Calculated properties

1. clean MgO(100) slab, Cl atom (bonded to B, and to Mg of the surface; one of 3 alike) of intact adsorbed BCl3, surface concentration Γ = 0.71 nm⁻²: r2SCAN+rVV10 (remark: a bond of the surface opens) d_Cl-B 1.89 Å, length of the Cl-Mg bond to the substrate 2.71 Å, vertical distance above the highest heavy atom of the adsorbate-free surface 2.7 Å